First-principles data

Crystal	Symmetry	Theory	Result
CoCr2Ti3(PO4)6	P1	r2SCAN+U	effective density of valence states at 300 K 5.6e+20 per cm³; distance to the next valence band of its spin 0.52 eV; distance to the valence top of the other spin 1.14 eV
Sm$_3$CBr$_5$	P$\bar{1}$	r2SCAN+rVV10	nearest neighbours (C–C) 1.41 Å; nearest neighbours (Sm–C) 2.25 Å; nearest neighbours (Sm–Br) 2.82 Å
Y$_2$S	P$\bar{3}$m1	r2SCAN+rVV10	unscreened plasma energy of free electrons 1.75 eV; least unscreened plasma energy over polarisations 1.44 eV; lowest plasmon 13.08 eV; plasmonic quality −ε1/ε2 at 633 nm 0.29; sunlight absorbed by an opaque piece 47 %; daylight through a 10 nm film 41 %
C12H12ClFN2O3	P-1	HSE06	theoretical band gap 2.87 eV